Calculated properties

ordered Ga0.5Al0.5N in No. 123, neutral Ga vacancy (V_Ga), 32-atom supercell at +0.8% (001) epitaxial strain by DFT-PBEsol (remark: doubtful: the moment doesn't fit the electron count, so bands are partly filled on this k-mesh) => total spin magnetic moment of the cell 1.265 μB, maximum local spin moment 0.090 μB